## oxygen-doped wurtzite AlN (6.25% of the anion sites) with 2.08% compensating cation vacancies, Al$_{47}$N$_{45}$O$_3$ supercell, +3% biaxial strain in the (0001) film plane
r2SCAN+rVV10 results
mean Born effective charge of Al (perpendicular to c): 2.54 e
mean Born effective charge of Al (along c): 2.72 e
mean Born effective charge of N (perpendicular to c): -2.52 e
mean Born effective charge of N (along c): -2.67 e
mean Born effective charge of O (perpendicular to c): -2.01 e
mean Born effective charge of O (along c): -2.58 e

## Sn(NMe2)4 adsorbed on bare NiAl(110), 1.08 intact molecules per nm²
r2SCAN+rVV10 results
remark: partly dissociated, with a bond stretched by over 18%
deformation energy of the surface: 0.69 eV
deformation energy of the adsorbate: 3.34 eV
interaction energy of the deformed adsorbate and surface: -7.32 eV
nonlocal dispersion term of the adsorption energy: -1.12 eV

## a 6-atom Cu cluster on bare TaC(100), unreacted with the surface
RPBE results
remark: the same calculation in r2SCAN+rVV10 missed its lab check
energy of the heaped or upright form less the flat-lying form: -0.42 eV

## monoclinic HfO$_2$, $\mathrm{Sc_{Hf}}$ defect, -1 charge state, 1 × 10²⁰ defects per cm³, at 300 K within the relaxation time approximation, excluding scattering by free carriers
PBEsol (partly with r2SCAN force constants) + T-matrix and Boltzmann transport results
remark: the same calculation in r2SCAN missed its lab check on dopants that give free carriers; the defect's scattering is probably a little low; the host's anharmonic force constants fit less well than usual
phonon frequency (below which 50% of the heat is carried): 2.2 THz
phonon mean free path (below which 50% of the heat is carried): 43 nm

## α-quartz SiO2 in P3221, Ge on Si's site next to interstitial H, charge 0, spin 1/2, about C1 symmetry, nucleus: O with 2 Si at 1.61 to 1.62 Å, 2.79 Å from the atom with the most spin
DD-PBE0 on HSE06 geometries results
remark: this charge is never the stable one
isotropic ¹⁷O hyperfine coupling a: -66.8 MHz
axial ¹⁷O hyperfine coupling b (A∥ = a + 2b): -9.04 MHz
quadrupole coupling eQVzz/h of ¹⁷O: -5.60 MHz
net spin on the atom (in its Voronoi cell): 0.083 electrons

## rutile-structured TiO$_2$ with 1 barium substituted for titanium and 1 missing oxygen atom per 8 formula units, energetically most favorable arrangement found, stress-free monoclinic cell (Cm), referred to ideal rutile axes with a ≤ b
LDA results
remark: not checked against measurements; the rutile cell is partly reconstructed
lattice constant a: 4.994 Å
lattice constant b: 4.994 Å
lattice constant c: 2.955 Å
volume per formula unit: 35.98 Å³
largest deviation of a cell angle from 90°: 12.3 degrees

## interstitial molecular O$_2$ in amorphous InGaZnO$_4$ quenched at 3 K/ps, site: beside a void, form at q = 0: triplet O$_2$, metal bonds: none on either O, E$_C$ − E$_F$ = 0 eV, reference: O$_2$(g)
HSE06 (relaxed in HSE06) results
remark: a learned potential made the glass; not checked against measurements, and a related check on crystals missed; without dispersion; one site in one model; includes a lasting rearrangement of the glass
formation energy (charge -1): 0.72 eV
formation energy (charge -2): 0.56 eV

## HfO$_2$ in the polar orthorhombic Pca2_1 structure doped with Sn at 3.12% of cation sites and containing uncompensated O vacancies at 1.56% of O sites, unstressed, one Hf$_{31}$SnO$_{63}$ special quasi-random structure, single-domain, long axis labelled 1, positive 3 along the polarization relative to the fluorite parent phase
LDA results
remark: not checked against measurements
piezoelectric constant d33: -2.3 pm/V
piezoelectric constant d31: -1.7 pm/V
piezoelectric constant d32: -2.3 pm/V
piezoelectric constant d15: -2.0 pm/V
piezoelectric constant d24: 7.7 pm/V
piezoelectric constant d33,f of a clamped film (along c): -3.59 pm/V

## Al2Y in Fd-3m, Y on Al's site
PBEsol + dilute-defect thermodynamics results
remark: not checked against measurements
effective (Arrhenius) formation energy at 300 °C (stoichiometric crystal): 1.71 eV
effective (Arrhenius) formation energy at 300 °C (0.2 at.% excess Al): 3.42 eV
effective (Arrhenius) formation energy at 300 °C (0.2 at.% excess Y): 0.00 eV

## amorphous Ga-Zn oxide (Ga:Zn = 1:5), Zn atom (bonded to 4 O; 2.96 Å from the defect) at interstitial H (charge +1; as a hydroxyl; nearest metals Zn at 2.6 Å, Zn at 2.7 Å, Zn at 2.8 Å, Zn at 3.0 Å and Zn at 3.0 Å)
HSE06 on r2SCAN geometries results
remark: such values missed their lab check; a learned potential made the glass; includes a lasting rearrangement of the glass
quadrupole coupling C_Q of ⁶⁷Zn: 19.2 MHz

## the gas-phase ion-pair formation e⁻ + SnMeBr3 → SnBr3⁻ + CH3⁺ + e⁻
CCSD(T)//ωB97X-D3(BJ) results
remark: not checked against measurements
thermochemical threshold energy at 0 K: 8.56 eV

## e + HfCl(NH$_2$) → Cl + Hf(NH$_2$)+ + 2e (dissociative ionization, gas phase)
r2SCAN-D4//ωB97X-D3(BJ) results
remark: not checked against measurements; the spin-orbit correction may lower a closed shell slightly too much
thermochemical threshold energy at 0 K: 11.52 eV

## zinc-blende BP in #216, $\mathrm{Ta_{B}}$ defect, charge state +2, off-center Ta, free-carrier scattering neglected, defect concentration 1×10²⁰ cm⁻³
HSE06 (partly with r2SCAN force constants) + T-matrix and Boltzmann transport results
remark: the same calculation in r2SCAN missed its lab check on dopants that give free carriers; from a small supercell, whose images affect the defect strongly
reduction of the lattice thermal conductivity at 300 K: 81 %
added thermal resistivity at 300 K: 7.7 m K/kW

## amorphous Si3N4 with 4.3 NH2 and 4.3 NH per nm², reaction N-H* + MoO2Cl2 → N-MoO2Cl* + HCl at a full inhibitor layer of acetic acid (bound by AcOH + NH2* → C2H3O2* + NH3; 4.3 per nm²), 1.16 nm² cell, gas at 10 Pa
transition-state theory on r2SCAN+rVV10 results
remark: not checked against measurements; its edge-sharing tetrahedra may be unusually reactive; one patch of a glass that a learned potential made; the slab has a lower form; with estimated vibrations
Arrhenius activation energy of the reaction from the adsorbed state (400 °C): 1.48 eV
log10 of the prefactor of the reaction from the adsorbed state in s⁻¹ (400 °C): 13.2
log10 of the rate constant of the reaction from the adsorbed state in s⁻¹ (400 °C): 2.2
log10 of the reverse rate constant in s⁻¹ (400 °C): 7.5
Arrhenius activation energy of desorption of the gaseous product (400 °C): 0.35 eV
log10 of the prefactor of desorption of the gaseous product in s⁻¹ (400 °C): 15.0

## monolayer of GeS isostructural with SnS, at +2% strain along the zigzag axis with the other axis held, in a form with no polar shift, on the polar form's lattice
LDA results
remark: not checked against measurements
energy relative to the polar form: 79.98 meV per 4-atom cell

## Zr at the coincidence interface of Cu(111) with two sheets of graphene, one solute atom per 0.66 nm², matched at 12:13 surface cells, rotated by 16.1°, graphene strained by -1.5% and -1.5%
rev-vdW-DF2 results
remark: not checked against measurements; an idealized interface, with no sites tried inside the graphene
segregation energy from a substitutional site in bulk Cu (negative if bound) (most stable site): -0.85 eV

## wurtzite AlN in #186, $\mathrm{Si_{N}}$ defect, most stable geometry for each charge state
r2SCAN results
remark: not checked against measurements
relaxation volume (charge +1, Fermi level at the valence band top): 16.7 Å³
relaxation volume (charge +1, Fermi level at the conduction band bottom): 23.5 Å³
slope of the formation energy with tensile biaxial strain in the (001) plane (charge +1, Fermi level at the valence band top): -283 meV/%
slope of the formation energy with tensile strain under uniaxial stress along [100] (charge +1, Fermi level at the valence band top, minimum over orientations): -125 meV/%
slope of the formation energy with tensile strain under uniaxial stress along [100] (charge +1, Fermi level at the valence band top, maximum over orientations): -53 meV/%

## amorphous In-Ga-Zn-O (In:Ga:Zn = 3:1:2), O atom (bonded to 2 In and 2 Zn at 1.89 to 2.34 Å), no defects, quench #7
LAK on r2SCAN geometries results
remark: such values missed their lab check; a learned potential made the glass
quadrupole coupling C_Q of ¹⁷O: 2.53 MHz

## silicon nitride wet-etch step in which water, aided by H₃PO₄, cleaves the Si-N bond of the model cluster Si(OH)₃-NHSi(OH)₃ in aqueous solution, 1 M etchant, 3 more waters treated explicitly, associative channel
LC-ωPBE-D3(BJ)/SMD//B3LYP-D4 results
remark: this method missed its lab check; ωB97M-V's Si-N barriers are far below those from measured etch rates
Gibbs energy barrier at 25 °C (largest rise from the reactants or any minimum reached first): 46.8 kJ/mol
log10 of the Eyring rate per bond in s⁻¹ (25 °C, 1 mol/L of etchant): 4.6

## amorphous In-Ga-Zn oxide (In:Ga:Zn = 4:2:3), In atom (bonded to 5 O; 3.79 Å from the defect) at an O vacancy (charge 0; the missing O was bonded to 4 In; nearest metals In at 2.2 Å, In at 2.2 Å, In at 2.4 Å, In at 2.4 Å and In at 3.1 Å)
r2SCAN results
remark: not checked against measurements; a learned potential made the glass; with the core hole its sign may differ
initial-state In 1s binding-energy shift (relative to its element's mean in the defect-free film): 0.15 eV
initial-state In 1s binding-energy shift (relative to the same atom without the defect): -0.02 eV

## a free-standing (112) film of 8 cation layers cut from tetragonal (P42/nmc) ZrO2, indexed on a 3.6 × 3.6 × 5.2 Å cell, with 3 NH3 taken up on each face per 37 Å² cell
one-shot HSE06 on r2SCAN+rVV10 orbitals and geometries results
remark: this method missed its lab check; it may have no barrier to the lower form; some molecules are loosely bound and turn easily; sensitive to the arrangement of H; only metastable; the k-mesh can miss a band edge
ionisation energy (from the bulk band edge, mean of both faces): 6.23 eV

## bare Cu(111) slab, tetrakis(dimethylamido)hafnium adsorbed on a full inhibitor layer of pyridine (bound by pyridine → C5H4N* + ½ H2; 4.7 per nm²), surface cell area 1.48 nm², p = 10 Pa
transition-state theory on r2SCAN+rVV10 results
remark: not checked against measurements; with estimated vibrations
log10 of the equilibrium fractional coverage by the intact molecule, ignoring reactions (250 °C): -9.8

## zinc-blende AlAs in #216, $\mathrm{K_{Al}}$ defect, at the chemical-potential limit giving the lowest formation energy, Δμ(K) = -1.03 eV, Δμ(Al) = -1.03 eV (elemental references)
r2SCAN with HSE06 band edges + a polaron self-interaction correction results
remark: not converged with the cell's size; not checked against measurements
formation energy with Fermi level at valence band top (charge -1): 4.65 eV
formation energy with Fermi level in mid gap: 3.60 eV

## ZrSiO4 in I41/amd, interstitial Li
r2SCAN with HSE06 band edges + a polaron self-interaction correction results
remark: a lower state may be missing; the host's gap may be too narrow
transition level above valence band (+1/0): 5.29 eV
transition level below conduction band (+1/0): 1.16 eV

## As substituting for Si at the (114)[1-10] symmetric tilt grain boundary in C11b MoSi2, one solute atom per 0.81 nm²
RPBE results
remark: not checked against measurements; the fracture surfaces are metastable
Rice-Wang change in the work of separation per solute atom (negative if embrittling) (solute at its most stable site on either fracture surface): -1.29 eV

## non-crystalline Al$_2$O$_3$ with 7.2 surface OH groups per square nanometer, MoO2Br2 adsorbed on a full inhibitor layer of (dimethylamino)trimethylsilane (bound by SiMe3(NMe2) + H* → SiC3H9* + C2H7N; 2.7 per nm²), less one molecule per cell,, supercell area of 1.11 nm²
transition-state theory on r2SCAN+rVV10 results
remark: not checked against measurements; one patch of a glass that a learned potential made; the slab has a lower form; with estimated vibrations
Arrhenius activation energy of molecular desorption (400 °C): 1.42 eV
log10 of the prefactor of molecular desorption in s⁻¹ (400 °C): 17.4
log10 of the rate constant of molecular desorption in s⁻¹ (250 °C): 3.7
log10 of the rate constant of molecular desorption in s⁻¹ (400 °C): 6.8
log10 of the rate constant of molecular desorption in s⁻¹ (550 °C): 8.7

## hexagonal GaN, $\mathrm{Ga_{N}}$ defect, charge -1, spin 1/2, about Cs symmetry, nucleus: Ga with 3 N at 1.94 to 1.99 Å and 1 Ga at 2.22 Å, 2.22 Å from the atom with the most spin, mean of 2 alike
DD-PBE0 on HSE06 geometries results
quadrupole coupling eQVzz/h of ⁶⁹Ga: -19.2 MHz
net spin on the atom (in its Voronoi cell): 0.064 electrons

## otherwise H-covered Si(001)-2×1, with its top layer of Ge, band of the symmetric B-H stretch of BH2 bonded to two Ge (one mode per cell) at the reacting site after the step B2H6(g) → BH3* + BH3(g) (at the two atoms of one dimer (bare Ge and bare Ge)), simulation cell of 2.4 nm²
PBEsol results
remark: not checked against measurements; the product may have lower forms
infrared intensity (per cell, field normal to the surface): 17 km/mol

## CoSi in P213, Rh on Co's site
RPBE results
remark: not checked against measurements
formation energy relative to that of Rh's most stable site (extreme Co-rich limit, where a native defect costs no energy): 0.00 eV
formation energy relative to that of Rh's most stable site (extreme Si-rich limit, where a native defect costs no energy): 0.00 eV
formation energy relative to that of Rh's most stable site (chemical potentials midway between their two extremes): 0.00 eV

## bare Mo(110) versus amorphous SiO2 with 4.1 OH per nm², initial uptake of GaCl3 with no inhibitor, precursor at 10 Pa
transition-state theory on rev-vdW-DF2//r2SCAN+rVV10 (no better than guessing on published processes) results
remark: this method missed its lab check on sticking probabilities; first steps on ideal surfaces, not a film's selectivity; one patch of a glass that a learned potential made; the slab has a lower form; this approach missed its lab check on selectivity; uptake on Mo(110) may be too high
log10 of the uptake rate on Mo(110) over that on SiO2 (150 °C): 1.0
log10 of the uptake rate on Mo(110) over that on SiO2 (250 °C): 1.5
log10 of the uptake rate on Mo(110) over that on SiO2 (350 °C): 2.0

## bare NiSi(010), in the setting Pnma, whose b is the shortest axis, C atom (bonded to 2 H, N and C; one of 2 alike) of intact adsorbed HNEt2, coverage 0.89 per nm²
r2SCAN ΔSCF on r2SCAN+rVV10 geometries results
remark: not checked against measurements; the thin slab distorts; the surface is metastable, as it has a lower form
core-level C 1s binding-energy shift (relative to C bonded to 2 H, N and C in gaseous HNEt2, after adding the adsorbate-free surface's work function): -0.23 eV
initial-state part of the C 1s shift (relative to C bonded to 2 H, N and C in gaseous HNEt2, after adding the adsorbate-free surface's work function): 2.00 eV
final-state (screening) part of the C 1s shift (relative to C bonded to 2 H, N and C in gaseous HNEt2, after adding the adsorbate-free surface's work function): -2.23 eV

## clean Si(001)-(2×1) under +3.0% biaxial strain, reaction 2 Bi (top layer) → Bi2(g) + a dimer vacancy (desorption of a group V dimer) at the two atoms of one dimer (bare Bi and bare Bi), surface supercell of 2.51 nm²
r2SCAN+rVV10 results
remark: not checked against measurements; its electronic state is in doubt
reaction energy (to the separated products): 5.96 eV